1. amorphous SiO2 with 4.1 OH per nm², Br atom (in a molecule with no bond to the surface; bonded to Ti; one of 4 alike) of intact adsorbed TiBr4, coverage 0.69 per nm²: HSE06 ΔSCF on r2SCAN+rVV10 geometries (remark: its lab check passed, but had no case like this; one small patch, and a learned potential made the glass; the surface is metastable, as it has a lower form) BE(Br 3d5/2) relative to E$_{vac}$ of the surface prior to adsorption (single-line experimental calibration) 75.33 eV